First-principles data

| compound | space group | system | method | remark | result | expt. |
|---|---|---|---|---|---|---|
| a C dangling bond (backed by three Si) near the interface of SiO2 on the polar faces of 4H-SiC | - | 0.8 Å into the 4H-SiC from interface 2, the C face, (000-1), of 4H-SiC against SiO2, total charge 0, reaction: C• + H2 → C-H + H | DFT-r2SCAN | one path at one site in one model; the products have a lower arrangement; only H's modes are counted; the same calculation in HSE06 missed its lab check | zero-point correction to the forward barrier (with hydrogen) -0.125 eV; zero-point correction to the forward barrier (with deuterium) -0.088 eV; zero-point correction to the reverse barrier (with hydrogen) -0.081 eV; zero-point correction to the reverse barrier (with deuterium) -0.058 eV; zero-point correction to the reaction energy (with hydrogen) -0.044 eV; zero-point correction to the reaction energy (with deuterium) -0.031 eV | - |
| [Cu(NH₃)₂(OH)(H₂O)₂]⁺ cation in water | - | square pyramidal, doublet | ωB97M-V/SMD//B3LYP-D4 with 12 explicit outer waters | - | total intrinsic atomic orbital charge on the outer waters 0.04 e | - |
| cubic Al₃Sc | Pm-3m | Fe_{Sc} defect | RPBE | not checked against measurements | formation energy relative to that of Fe's most stable site (extreme Al-rich limit, where a native defect costs no energy) 0.00 eV; formation energy relative to that of Fe's most stable site (extreme Sc-rich limit, where a native defect costs no energy) 2.50 eV; formation energy relative to that of Fe's most stable site (chemical potentials midway between their two extremes) 1.01 eV | - |
| diamond cubic Si | Fd-3m | Cu on Si's site, in its lowest form at each charge | DFT-r2SCAN | the spin is unsure | transition level above valence band (+1/0) 0.03 eV; pressure coefficient of the transition level's height above the valence band (+1/0) -2 meV/GPa; pressure coefficient of the transition level's depth below the conduction band (+1/0) -15 meV/GPa | Si (Fd-3m): defect level above the valence band 0.24 eV (for Cu, donor, deep) |
| surface reaction AlFI* → AlF* + I* on the Al-terminated γ-TiAl(110) surface | - | - | rev-vdW-DF2 | - | Al-I distance in the transition state (breaking bond) 3.12 Å; magnitude of the transition state's imaginary frequency (rigid slab) 32 cm-1; net Bader charge on the adsorbate in the transition state -0.82 e; zero-point correction to the forward barrier -0.01 eV | - |
| hexagonal B₂Ni₇Y₃ | P6₃/mmc | after r2SCAN structural relaxation | r²SCAN+SOC + Boltzmann transport with a constant mean free path | the same calculation in r2SCAN missed its lab check | ordinary weak-field Hall coefficient at 295 K (negative if electron-like) (field along a) -5.45 ×10⁻¹⁰ m³/C; ordinary weak-field Hall coefficient at 295 K (negative if electron-like) (field along c) -4.63 ×10⁻¹⁰ m³/C; ordinary weak-field Hall coefficient at 295 K (negative if electron-like) (averaged over directions) -5.18 ×10⁻¹⁰ m³/C | - |
| Al(CH3)3 on a clean ZrN(100) slab | - | undissociated, 0.73 molecules/nm² | vdW-DF2 | the same calculation in r2SCAN+rVV10 missed its lab check; counts from the monomer, though the vapour can be largely dimers | adsorption energy (negative if bound) -1.64 eV | - |
| the gas-phase reaction Pd(PMe3)3 → Pd(PMe3)2 + PMe3 | - | - | ωB97M-V//PBE0-D3(BJ) | not checked against measurements | bond dissociation enthalpy at 298 K 79.2 kJ/mol; Gibbs energy of reaction at 298 K and 1 bar 35 kJ/mol; Gibbs energy of reaction at 500 K and 1 bar 2 kJ/mol; Gibbs energy of reaction at 700 K and 1 bar -30 kJ/mol | - |
| tetragonal (P42/nmc) ZrO₂:La,F with La at a cation-site fraction of 6.25% and F at an anion-site fraction of 3.12% | - | zero stress, one Zr₃₀La₂O₆₂F₂ special quasirandom structure (SQS) | r²SCAN+rVV10 | - | volume per cation site 34.43 Å³ | - |
| α-Ge | - | P_{Ge} defect | DFT-r2SCAN | - | Bader charge of the P atom (defect charge +1) -0.61 e | - |
| ZnF₂ (110) surface | - | ligand transfer F* + SiCl4 → Cl* + SiFCl3, which hands Cl to a top Zn atom (originally bonded to 5 F), simulation cell with a 1.65 nm² cross-section parallel to the surface | ωB97M-V//r²SCAN+rVV10 | not checked against measurements | adsorption energy before reaction (negative if bound) -0.76 eV; reaction energy (from the separated reactants to the separated products) -0.81 eV; reaction energy (from the separated reactants to the adsorbed products, before desorption) -1.01 eV; desorption energy of the gaseous product 0.20 eV | - |
| gas-phase reaction Ir(Me-amd)(chd) + NH3 → Ir(NH2)(chd) + HMe-amd | - | Me-amd: N,N'-dimethylacetamidinato, chd: 1,3-cyclohexadiene | transition-state theory on ωB97M(2)//PBE0-D3(BJ) | not checked against measurements; the saddle lies below the separated products; the reactants first form a complex; the barrier from the reactants' complex may be much higher | log10 of the rate per molecule in s⁻¹ under 100 Pa of the co-reactant (200 °C) -1.9; log10 of the rate per molecule in s⁻¹ under 100 Pa of the co-reactant (300 °C) 0.0; log10 of the rate per molecule in s⁻¹ under 100 Pa of the co-reactant (400 °C) 1.4 | - |
| CH₃OH(ads) → CH₃(ads) + OH(ads) on NiSi₂(111) with Si termination | - | - | rev-vdW-DF2 | not checked against measurements | reaction energy (each species adsorbed separately) -2.08 eV | - |
| an adlayer of HCOO on Mo(321) | - | 1.11 nm² cell | rev-vdW-DF2 | - | work function (10.8 per nm²) 5.41 eV; mean Bader charge per adsorbate (10.8 per nm²) -0.80 e; work function (11.7 per nm²) 5.96 eV; mean Bader charge per adsorbate (11.7 per nm²) -0.77 e | - |
| substrate-free HfO₂ film 6 cation layers thick, cut parallel to the (101) plane of the tetragonal P42/nmc crystal | - | indices referred to a 3.6 × 3.6 × 5.2 Å cell, clean surfaces, 1 Ba substituting for Hf and 1 O vacancy per 45 Å² surface cell, dopants in the second cation layer from the surface | r²SCAN+rVV10 | this method missed its lab check; the doped film is only metastable; includes the doped film's leaving its phase with the dopants in the middle | segregation energy from the film's middle (negative if favorable) -0.047 eV per Ba | - |
| SiHCl_ads → SiCl_ads + H_ads on silicon-terminated tetragonal MoSi₂(112) | - | - | RPBE//rev-vdW-DF2 | not checked against measurements; the surface itself rearranges | reaction energy (each species adsorbed separately) -0.19 eV | - |
| monoclinic As₂Se₃ | P2₁/c | Nᵢ defect | DFT-HSE06 | a further charge may be stable; a lower state may be missing; this method missed its lab check | highest stable charge 0.00 e; lowest stable charge -1 e | - |
| an isolated pair of neutral C and O atoms | - | lowest electronic state found, positive if the O end is positive | scalar-relativistic r²SCAN | - | dipole moment (0.05 Å apart) 0.09 D; dipole moment (0.07 Å apart) -0.38 D; dipole moment (0.1 Å apart) -0.74 D; dipole moment (0.125 Å apart) -1.03 D; dipole moment (0.15 Å apart) -1.29 D; dipole moment (0.2 Å apart) -1.69 D | - |
| amorphous Al₂O₃ on an amorphous InGaZnO₄ substrate | - | Al atom (bonded to 4 O at 1.76 to 1.81 Å; 3.1 Å from the defect's centre; 1.2 Å into the amorphous Al2O3 from the interface) at an O vacancy (charge 0; 2.0 Å into the amorphous Al2O3 from the interface) in a stack | PBEsol ΔSCF on HSE06 geometries | atoms' shifts narrowly missed their lab check; one small model of the interface; includes a wider rearrangement of the stack; the frozen core made Al's shifts 12% off in test molecules | final-state (screening) part of the Al 2p shift (relative to the mean line inside the amorphous Al2O3 without the defect) -0.08 eV | - |
| 3C-CSi | F-43m | Sb_{Si} defect, q = +1, defect density 1×10²⁰ cm⁻³, without phonon-carrier scattering | HSE06 (partly with r²SCAN force constants) + T-matrix and Boltzmann transport | the same calculation in r2SCAN missed its lab check on dopants that give free carriers; the defect's scattering is probably a little low; may not be converged in the phonon mesh; from a small supercell, whose images affect the defect strongly | reduction of the lattice thermal conductivity at 300 K 61 %; added thermal resistivity at 300 K 2.9 m K/kW | - |
| the gas-phase reaction Nb(N(CH3)2)5 → NbH(N(CH3)2)4 + CH3NCH2 | - | - | optB88-vdW//PBE0-D3(BJ) | the same calculation in ωB97M-V missed its lab check on main-group barriers; the saddle lies below the separated products | activation enthalpy at 298 K (one step) 140.4 kJ/mol | - |
| fluorinated (111)-oriented slab of bixbyite In₂O₃ with 3.4 × 10¹⁴ fluorine atoms per cm² | - | reaction In(CH3)* + F* + CH4(g) → In(CH3)2* + HF(g) at a top In atom (originally bonded to 3 O and 3 F), simulation cell with a 1.78 nm² cross-section parallel to the surface | ωB97M-V//r²SCAN+rVV10 | not checked against measurements; a state may be metastable | reaction energy of the ligand's uptake 3.36 eV | - |
| melt-quenched amorphous InGaZnO₄ (quench rate 270 K/ps) | - | O atom (bonded to 1 In and 2 Ga; 2.72 Å from the defect) at interstitial H (charge -1; as H on metal; nearest metals Ga at 1.6 Å, Ga at 2.2 Å, In at 2.2 Å, Ga at 2.8 Å and Zn at 3.0 Å) | DFT-r2SCAN | not checked against measurements; a learned potential made the glass; usually not the lowest form at this charge; without the cell's charged background, about 0.2 eV higher per unit of positive charge; with the core hole its sign may differ | initial-state O 1s binding-energy shift (relative to its element's mean in the defect-free film) -0.16 eV; initial-state O 1s binding-energy shift (relative to the same atom without the defect) -0.22 eV | - |
| cubic Cu | Fm-3m | Sn solute atom at the (100) surface, Sn adatom at the step of unreconstructed vicinal (9 -1 1), 11.4 Å wide terraces, one Sn every 7.6 Å along the [011] step direction | DFT-PBEsol | - | height above the unrelaxed step edge 0.19 Å; offset from the unrelaxed step edge towards the lower terrace 2.54 Å; shortest Sn-Cu distance 2.62 Å | - |
| amorphous HfO₂ on an amorphous InGa₃Zn₂O₈ substrate | - | Zn atom (bonded to 1 F at 1.96 Å and 3 O at 2.02 to 2.04 Å; bonded to the added F; 2.3 Å into the amorphous InGa3Zn2O8 from the interface) at an O vacancy with added F (charge +1; 0.8 Å into the amorphous InGa3Zn2O8 from the interface) in a stack | r²SCAN ΔSCF on HSE06 geometries | atoms' shifts narrowly missed their lab check; one small model of the interface; includes a wider rearrangement of the stack | core-level Zn 2p binding-energy shift (relative to the same atom without the defect) 0.71 eV | - |
| gas-phase dissociative electron attachment e⁻ + Pd(acac) → Pd⁻ + acac | - | acac: acetylacetonato | r²SCAN-D4//ωB97X-D3(BJ) | not checked against measurements | thermochemical threshold energy at 0 K 2.25 eV | - |
| the gas-phase dissociative electron attachment e⁻ + Si(O)H(OH) → SiH(OH) + O⁻ | - | - | PBE0-D3(BJ)//ωB97X-D3(BJ) | not checked against measurements | thermochemical threshold energy at 0 K 4.81 eV | - |
| gas-phase DEA reaction CrO₂ + e⁻ → CrO⁻ + O | - | - | CCSD(T)//ωB97X-D3(BJ) | not checked against measurements; some of this molecule's thresholds have a large triples correction; a ground state's spin is unsure | thermochemical threshold energy at 0 K 4.43 eV | - |
| thallium at the Σ9 (221)[1-10] symmetric tilt grain boundary in fcc gold | - | Au-site substitution, d = 4.0 Å from the GB plane, GB area per solute 0.77 nm² | DFT-r2SCAN | this method missed its lab check | segregation energy from a substitutional site in bulk Au (negative if bound) -0.16 eV | - |
| polar orthorhombic (Pca21) HfO2 with Al on 12.5% of the cation sites and compensating vacancies on 3.12% of the O sites | - | (111) film at 0% biaxial strain, one quasi-random Hf28Al4O62 cell, single domain, axis 1 the long one and 3 along the polarization as counted from fluorite | DFT-r2SCAN | not checked against measurements; a more distorted form of the stress-free polar phase is lower | elastic constant C11 255 GPa; elastic constant C22 373 GPa; elastic constant C33 339 GPa; elastic constant C23 121 GPa; elastic constant C13 54 GPa; elastic constant C12 111 GPa | - |
| tetragonal Si₂W | I4/mmm | vacancy-mediated migration of magnesium, substituting for Si, as a complex with a vacant Si site | DFT-r2SCAN | - | Bader charge of Mg (in the lowest state) 1.58 e; magnetic moment of Mg (in the lowest state) 0.0 μB; relaxation volume (in the lowest state) 3.0 Å³; shortest Mg-Si distance (in the lowest state) 2.56 Å; shortest Mg-W distance (in the lowest state) 2.62 Å | - |
| β-Si₃N₄(0001) terminated with 6.0 NH₂ and 6.0 NH per nm², at an adsorbed HCl coverage of 1.3 per nm² | - | simulation cell with a 1.50 nm² cross-section parallel to the surface | r²SCAN+rVV10 | - | mean Bader charge (added H bonded to 1 N) 0.45 e; mean H-N bond length (added H bonded to 1 N) 1.035 Å | - |